Calculated properties

Task: estimate the r²SCAN+rVV10 result for the band of the rock of CH3 bonded to N (mixed with the rock of CH3 bonded to C; the lower in wavenumber of 2 such; 5 modes per cell) at the reacting site after the step N-H* + Hf(NEtMe)4 → N-Hf(NEtMe)3* + HNEtMe on α-cristobalite SiO2(101) with 4.9 NH2 per nm² (1.6 nm² cell) (remark: one of several forms of this termination; the product may have lower forms).
Answer: assigned motion's contribution to the vibrational band 55 %